DFT results

r²SCAN predicts that an O atom (bonded to 2 In and 1 Ga; 3.00 Å from the defect) at interstitial H (charge -1; as H on metal; nearest metals Zn at 1.6 Å, In at 2.5 Å, Zn at 2.7 Å, Zn at 3.0 Å and In at 3.1 Å) in InGaZnO4 in a low-density amorphous state at 4.75 g/cm³ (remark: not checked against measurements; a learned potential made the glass; usually not the lowest form at this charge; includes a lasting rearrangement of the glass; without the cell's charged background, about 0.2 eV higher per unit of positive charge; with the core hole its sign may differ) has an initial-state O 1s binding-energy shift (relative to its element's mean in the defect-free film) of 0.42 eV and an initial-state O 1s binding-energy shift (relative to the same atom without the defect) of 0.18 eV.